Q: What does DFT (PBEsol) give for CaAu₂Si₂ (#139)?
A: The formation energy is -0.55 eV per atom.

Q: What does r2SCAN meta-GGA give for CaBe2P2 (P-3m1)?
A: The mean atomic volume is 16.0 Å^3/atom.